Cu6MnWSe8 (F-43m) by r2SCAN+rVV10 => area-weighted mean surface energy from the Wulff construction 0.53 J/m², Wulff area fraction of the main facet family 50 %, flatness of the crystal's equilibrium form 1, elongation of the Wulff shape 1, sphericity of the equilibrium crystal shape 0.943, 5 nm particle formation energy -0.265 eV atom⁻¹
HfZr3O (R3) by r2SCAN => area-weighted mean surface energy from the Wulff construction 1.904 J/m², Wulff area fraction of the main facet family 32 %, flatness of the crystal's equilibrium form 1, elongation of the Wulff shape 1.02, sphericity of the equilibrium crystal shape 0.95, 5 nm particle formation energy -0.934 eV atom⁻¹
MoP4 (C2/c) by PBEsol => area-weighted mean surface energy from the Wulff construction 1.23 J/m², Wulff area fraction of the main facet family 37 %, flatness of the crystal's equilibrium form 1.005, elongation of the Wulff shape 1.15, sphericity of the equilibrium crystal shape 0.91, 5 nm particle formation energy -0.258 eV atom⁻¹
Sc4SbTe3 (P63/mmc) by r2SCAN+rVV10 => area-weighted mean surface energy from the Wulff construction 0.905 J/m², Wulff area fraction of the main facet family 42 %, flatness of the crystal's equilibrium form 1, elongation of the Wulff shape 1.19, sphericity of the equilibrium crystal shape 0.94, 5 nm particle formation energy -1.144 eV atom⁻¹